Simulation summary

At the HSE06 level, defect chalcopyrite HgAl2Se4 in I-4 shows a calculated band gap of 2.46 eV.
According to r²SCAN, rubidium triborate in P4_1 has an electronic permittivity by r2SCAN of 2.17.
According to r²SCAN, Li5Sr4Mg11P4 in P4/nmm has a share of sunlight that a flat surface absorbs of 27 %, a plasmonic quality −ε1/ε2 at 532 nm of 1.51, a reflectance at 532 nm of 68 %, a transmittance of daylight through a film 10 nm thick of 55 %, a contrast of the reflectance between polarisations at 532 nm of 4 points and a ratio of the second-greatest to the greatest of the three principal plasma energies of 1.
At the phonons alone in r²SCAN, at 300 K level, ScPdZn in Cmcm shows a mean free path of electrons at 300 K in r2SCAN of 8.0 nm.